First-principles data

compound, case, functional, remark, impurity-induced excess boundary resistance (resistance × area) [fΩ m²], area-normalized resistance [fΩ m²], 1 − T̄ (T̄ = mean electron transmission probability) [%], "area-normalised Landauer conductance, G/A [×10¹⁵ S/m²]"
Mg at the Σ5 (210)[001] symmetric tilt grain boundary in bcc Mo, "substituting for Mo, 1.13 solute atoms per nm²", PBEsol + Landauer transport, the same calculation in r2SCAN missed its lab check on pure metals' clean boundaries; may not be converged, 0.045, 0.952, 54.4, 0.5712
Ni at the symmetric tilt GB in hcp Ru with boundary plane (11-22) and tilt axis [1-100], "substitutional at Ru site, 1.06 solute atoms/nm²", PBEsol + Landauer transport, the same calculation in r2SCAN missed its lab check on pure metals' clean boundaries; may not be converged, 0.034, 0.428, 41.7, 0.9749
fcc Cu Σ3(112)[1-10] symmetric tilt GB with Zn solute, "substitutional at Cu site, 1.6 solute atoms/nm²", LAK + Landauer transport, the same calculation in r2SCAN missed its lab check on pure metals' clean boundaries; may not be converged, 0.006, 0.115, 11.5, 0.9955